Computed values

InIr2O6 (space group P21/m), Mg interstitial (Mg_i) | SCAN | relaxation volume of one Mg interstitial 8.2 Å3 | change in the cell's net magnetic moment due to a single magnesium interstitial 0.22 Bohr magnetons
In4AsP3 (space group P-43m), interstitial Be | a hydrogen-like model (on r2SCAN+rVV10's band mass) (remark: a hydrogen-like estimate) | donor level below the CBM 0.01 eV | energy separation between the deepest defect level and the nearest band edge 0.03 eV
Zr4N3 (space group C2/m), neutral N monovacancy (V_N), N-rich conditions | DFT-r2SCAN | formation energy E_f 3.97 eV
Gd7InNb8O32 (space group C2) | DFT-r2SCAN | calculated density 6.81 g/cm3 | decomposition energy (negative if stable) 12 meV atom⁻¹ | cohesive energy of the solid 6.89 eV atom⁻¹
Y4N3S (space group R-3m), (01-15) slab | DFT-r2SCAN | γ_surf 1.28 J/m²
MgZr6Sn (space group P-6m2), dilute Sb solute | DFT-r2SCAN | solution energy of Sb -2.07 eV | dissolution energy of antimony at saturation 0.24 eV | volume change per Sb solute atom -1.1 Å3
ScRh3 (space group Pm-3m) | r2SCAN+rVV10 | bulk modulus 212 GPa
KNd2NbO6 (space group P21/c) | r2SCAN+rVV10 | bulk modulus 68 GPa
rock-salt TiN, temperature: 1600 | PET-MAD | maximum minus minimum axial CTE (300–1600 K, uMLIP MD) 0.0 ppm/°C
Ti2Nb2C3 (space group C2/m), (31-1) surface | the study of adsorption in HSE06+D4 (starting from r2SCAN's structures) | adsorption energy ΔE_H calculated with HSE06+D4 -1.15 eV
K4Zr5O12 (space group P-3m1) | r2SCAN for the defects, against the other code's G0W0 band edges | Fermi-level limit for hole doping measured upward from the one-shot GW valence band top 1.25 eV | n-type Fermi-level limit below the G₀W₀ conduction band edge -0.09 eV
ScZr4N6 (space group C2/m) | DFT-r2SCAN | magnetic moment 0.00 μB per atom